First-principles data

Sr2Pd5Au5 (Pmmm) was studied in HSE06, where its density of states within about 0.4 eV of the Fermi level equals 0.251 states/eV per atom.

Within vdW-DF2, NbCo6Al5 (Cmmm) is found to have a density of states within about 0.4 eV of the Fermi level of 0.521 states/eV per atom, a spin polarisation near the Fermi level of 31.70 % and a largest spin moment on one atom of 0.440 μB.

A substitutional Bi impurity at the Se site (Bi_Se) (next to 1 Mo and 2 V) in MoVSe4 (Pmma) (1 in 16) was studied in LDA, where its density of states within about 0.4 eV of the Fermi level equals 0.654 states/eV per atom, its spin polarisation near the Fermi level equals -1.36 %, its net spin moment of the cell equals 0.609 μB and its largest spin moment on one atom equals 0.226 μB.

Within HISS, a neutral Nb-on-Hf antisite (site 1 of 2) in Hf3Ta2NbC6 (P-1) (24-atom cell) is found to have a density of states within about 0.4 eV of the Fermi level of 0.226 states/eV per atom.

A substitutional S impurity at the C site (S_C) in V4ZnGeC2 (P-6m2) (1 in 8) was studied in r²SCAN+SOC, where its density of states within about 0.4 eV of the Fermi level equals 0.626 states/eV per atom.

A substitutional Pb impurity at the Pt site (Pb_Pt) (site 3 of 3) in CoPt3Ni4 (Cm) (1 in 12) was studied in PBEsol, where its density of states within about 0.4 eV of the Fermi level equals 1.339 states/eV per atom, its spin polarisation near the Fermi level equals -49.38 %, its net spin moment of the cell equals 20.55 μB and its largest spin moment on one atom equals 1.891 μB.

Neutral Rh on the Sn site (Rh_Sn) (next to 5 Ca, 2 Pd, 1 Rh and 4 Sn) in Ca2RhPdSn4 (Amm2) (32-atom cell) was studied in r2SCAN, where its density of states within about 0.4 eV of the Fermi level equals 0.405 states/eV per atom.

Ti4GeC2S (Amm2) was studied in LDA, where its density of states within about 0.4 eV of the Fermi level equals 0.381 states/eV per atom.

As substituting for Si in Zr5Sn3Si (P63/mcm) (1 in 4) was studied in PBEsol, where its density of states within about 0.4 eV of the Fermi level equals 0.564 states/eV per atom.

Within HSE06, Si55PC8 (Cm) is found to have a density of states within about 0.4 eV of the Fermi level of 0.085 states/eV per atom.

Sn substituting for Sb in Sr4Bi2Sb (I-42d) (1 in 4) was studied in LDA, where its density of states within about 0.4 eV of the Fermi level equals 0.644 states/eV per atom.

ScMnCo2C (P2/m) was studied in HISS, where its density of states within about 0.4 eV of the Fermi level equals 0.142 states/eV per atom, its spin polarisation near the Fermi level equals 44.57 % and its largest spin moment on one atom equals 3.249 μB.

Within r²SCAN-L, RuB2 (Pmmn) is found to have a density of states within about 0.4 eV of the Fermi level of 0.259 states/eV per atom.

Within LDA, a neutral Ba vacancy in Ba3SnN (P63/mmc) (30-atom cell) is found to have a density of states within about 0.4 eV of the Fermi level of 0.933 states/eV per atom.

Within HSE06, Mo substituting for Sc (next to 5 As and 1 Te) in Sc4As3Te (Cmmm) (1 in 16) is found to have a density of states within about 0.4 eV of the Fermi level of 0.237 states/eV per atom.

Within PBEsol, La4Al3InO4 (I4mm) is found to have a density of states within about 0.4 eV of the Fermi level of 0.449 states/eV per atom and an energy of mixing from LaInO and LaAlO in the P4/nmm structure of 1.098 meV/atom.

Within PBEsol, a substitutional Sr impurity at the Pr site (Sr_Pr) in PrNi2Ge2 (I4/mmm) (1 in 5) (remark: doubtful) is found to have a density of states within about 0.4 eV of the Fermi level of 1.605 states/eV per atom and a net spin moment of the cell of 8.275 μB.

Ta2WMo2Si3 (C2/c) was studied in TM, where its density of states within about 0.4 eV of the Fermi level equals 0.492 states/eV per atom.

Pt2Pd8Sn (C2/m) was studied in r²SCAN-L, where its density of states within about 0.4 eV of the Fermi level equals 1.167 states/eV per atom.

Within r2SCAN, a neutral Ge-on-Nb antisite (site 2 of 4) in Ti2Nb8Ge3Si3 (P1) (32-atom cell) is found to have a density of states within about 0.4 eV of the Fermi level of 0.591 states/eV per atom.

N substituting for C in Sc4C2SSe (P-6m2) (1 in 8) was studied in HISS, where its density of states within about 0.4 eV of the Fermi level equals 0.120 states/eV per atom.

Within HSE06, a substitutional Pt impurity at the Pd site (Pt_Pd) in Sr2PdAuIn4 (Amm2) (1 in 4) is found to have a density of states within about 0.4 eV of the Fermi level of 0.343 states/eV per atom.

Within r2SCAN, Mg2Sc2Ti (Fmmm) is found to have a density of states within about 0.4 eV of the Fermi level of 0.831 states/eV per atom.

Ga substituting for Ni (next to 4 Fe, 2 Ni and 6 Pt) in Fe3Co2Pt3Ni4 (Pmm2) (1 in 16) was studied in PBEsol, where its density of states within about 0.4 eV of the Fermi level equals 0.824 states/eV per atom, its spin polarisation near the Fermi level equals -48.72 %, its net spin moment of the cell equals 61.08 μB and its largest spin moment on one atom equals 3.001 μB.